Computed values

When the H_i–Zr_Al complex in corundum (Al2O3) (charge 0, C3 symmetry, local vibrational mode: the 2nd highest of 2, 2-fold degenerate) is calculated with PBEsol at r²SCAN's lattice, the harmonic vibrational frequency is 1132 1/cm. When the Ga_Si–C_O complex in α-quartz SiO2 (charge -1, C1 symmetry, local vibrational mode: the only one, mainly a stretch of Si-C, in a phonon gap) is calculated with PBEsol at r²SCAN's lattice (remark: its lab check passed, but had no case like this), the harmonic vibrational frequency is 1007 1/cm. We ran RPBE at r²SCAN's lattice on the H_i defect in Si (charge -1, C3v symmetry, local vibrational mode: the 2nd highest of 2, a bend or wag of H across its bond to Si, 2-fold degenerate) (remark: may depend on the cell's size and k-points) and found that its harmonic vibrational frequency is 726 1/cm. We ran rev-vdW-DF2 on the band of the O-H stretch of OH bonded to Hf (one mode per cell) at the reacting site before the step O-H* + SiMe3(NMe2) → O-SiMe3* + HNMe2 on hydroxylated m-HfO2(-111) (2.3 terminal OH and 2.3 μ-OH per nm²) (1.3 nm² cell) (remark: such values missed their lab check in r2SCAN+rVV10) and found that its harmonic frequency is 3684 1/cm. We ran PBEsol at r²SCAN's lattice on the H_i–Ti_Hf complex in ZrHfO4 [Pc] (polar orthorhombic phase, Hf and Zr in alternate (001) planes, charge +1, C1 symmetry, local vibrational mode: the 2nd highest of 2, a bend or wag of H across its bond to O) and found that its harmonic vibrational frequency is 887 1/cm. When the band of the antisymmetric N-H stretch of weakly hydrogen-bonded NH2 bonded to Si (4 modes per cell) at the reacting site after the step N-H* + MoF6 → N-MoF5* + HF on (0001) surface of β-Si3N4 bearing 6.0 NH2 and 6.0 NH per square nanometer (1.5 nm² cell) is calculated with DFT (PBEsol) (remark: such values missed their lab check in r2SCAN+rVV10; the product may have lower forms), the intensity-weighted band center in the harmonic approximation is 3514 1/cm. When Al on Si's site next to interstitial C in 4H-SiC [P63mc] (4H polytype, charge +1, Cs symmetry, local vibrational mode: the only one, mainly a stretch of C-C) is calculated with HSE06 at r²SCAN's lattice, the harmonic vibrational frequency is 1899 1/cm. When the H_i defect in MgO (charge +1, C3v symmetry, local vibrational mode: the highest of 2, mainly a stretch of O-H) is calculated with RPBE at r²SCAN's lattice, the harmonic vibrational frequency is 3318 1/cm. We ran r2SCAN meta-GGA on interstitial F in InGaZnO4 [P2/m] (Ga and Zn ordered in rows, charge -1, Cs symmetry, local vibrational mode: the 3rd highest of 3, mostly of atoms other than the defect's F) (remark: its lab check passed, but had no case like this; may lie within the host's longitudinal optical band) and found that its harmonic vibrational frequency is 727 1/cm. When the N_i–Al_Ga complex in GaN (charge -1, C1 symmetry, local vibrational mode: the 3rd highest of 8, mostly of atoms other than the defect's N and Al) is calculated with RPBE at r²SCAN's lattice (remark: may lie within the host's longitudinal optical band), the harmonic vibrational frequency is 746 1/cm.